- Hf2TiNi2Pd2P4 (Pm): r2SCAN meta-GGA shortest Ni–P distance 2.27 Å, shortest Pd–P distance 2.40 Å, shortest Ti–P distance 2.40 Å, shortest Hf–P distance 2.60 Å
- Rb3Ag2CaBr9 (P-3m1): r²SCAN+rVV10 shortest Ag–Br distance 2.66 Å, shortest Ca–Br distance 2.80 Å, shortest Rb–Br distance 3.81 Å
- Al2O3 (aluminium oxide) (Pbca): r2SCAN meta-GGA shortest Al–O distance 1.83 Å
- Y6ZnTe2 (Pnma): r²SCAN+rVV10 shortest Y–Zn distance 2.97 Å, shortest Y–Te distance 3.08 Å
- NbIr4Al3 (P4/mmm): r2SCAN meta-GGA shortest Ir–Al distance 2.56 Å, shortest Nb–Ir distance 2.83 Å
- Cs2KAgF6 (Fm-3m): r2SCAN meta-GGA shortest Ag–F distance 2.08 Å, shortest K–F distance 2.53 Å, shortest Cs–F distance 3.26 Å
- Rb3PbNi2F9 (P-3m1): r²SCAN+U shortest Ni–F distance 1.99 Å, shortest Pb–F distance 2.39 Å, shortest Rb–F distance 2.93 Å
- Rb2K3TlF6 (C2/m): r2SCAN meta-GGA shortest K–F distance 2.67 Å, shortest Tl–F distance 2.77 Å, shortest Rb–F distance 2.78 Å
- Pt2B (Fddd): r2SCAN meta-GGA shortest Pt–B distance 2.17 Å
- CH8AsN3O4 (P21/c): r²SCAN+rVV10 shortest H–O distance 1.00 Å, shortest H–N distance 1.01 Å, shortest C–N distance 1.33 Å, shortest As–O distance 1.66 Å
- SrCu2Ge (P63/mmc): r2SCAN meta-GGA shortest Cu–Ge distance 2.46 Å, shortest Sr–Cu distance 3.05 Å
- MnIrO4 (Cmmm): r²SCAN+U shortest Mn–O distance 1.90 Å, shortest Ir–O distance 1.92 Å